crystal; functional; remark; result
Ru adatom on Ru(0001) at a B step with a triangular microfacet and Si at every third edge site; DFT-PBEsol; "functionals disagree on its spin; the added element's arrangement is assumed"; "distance to the nearest Ru atom (at the step's foot) 2.47 Å; Bader charge (at the step's foot) -0.06 e; magnitude of its Hirshfeld spin moment (at the step's foot) 0.00 μB"
adsorbed Ru monomer on two Ru monolayers grown pseudomorphically on Rh(111); DFT-PBEsol; the added element's arrangement is assumed; "distance to the nearest Ru atom (at its lowest site) 2.37 Å; height above the clean surface's outermost atom (at its lowest site) 1.72 Å; Bader charge (at its lowest site) -0.06 e; magnitude of its Hirshfeld spin moment (at its lowest site) 0.00 μB; energy in the hcp hollow less that in the fcc hollow -0.516 eV"